DFT results

Formula & Case & Method & Remark & Result \\
\hline
the reaction CH3C(CH3)N* + O* → CH3C(CH2)N* + OH* on Mo(321) & - & RPBE//rev-vdW-DF2 & not checked against measurements & reaction energy with each species adsorbed separately 0.16 eV \\
Ru (0001), bare & reaction C2H5O* + H2O → EtOH + OH* at a full inhibitor layer of ethanol (bound by EtOH → C2H5O* + ½ H2; 5.7 per nm²), 1.57 nm² supercell & optB88-vdW//r2SCAN+rVV10 & r2SCAN+rVV10 missed its lab check on layers' densities and losses & ΔE$_r$ for forming the adsorbed products from the non-interacting reactants -0.34 eV; ΔE, separated reactants → separated products 0.40 eV; ΔE$_{des}$ (gaseous product) 0.73 eV \\